First-principles data

BEEF-vdW predicts that orthorhombic La2PdIrMg4 (Amm2) has a mean density of states in a window of roughly ±0.2 eV centred on EF of 0.607 states/eV per atom.

HSE06 gives rhombohedral Sr2AuAl (R3m) (remark: doubtful: it includes the strain energy of another functional's geometry) a formation enthalpy of -0.5 eV/atom.